aqueous [HfF(OH)3(H2O)2], distorted octahedral, singlet by B3LYP-D4/C-PCM with no outer waters => bond distance between Hf and F 2.019 angstrom, min. bond length (Hf-OH) 2.008 angstrom, longest Hf–OH bond length 2.021 angstrom, shortest Hf–O(water) distance 2.348 angstrom, longest Hf–OH2 bond length 2.366 angstrom